crystal; symmetry; functional; remark; hole mass (harmonic mean over directions) [m_e]
BaPbZrSnO6; F-43m; WC; doubtful; 1.406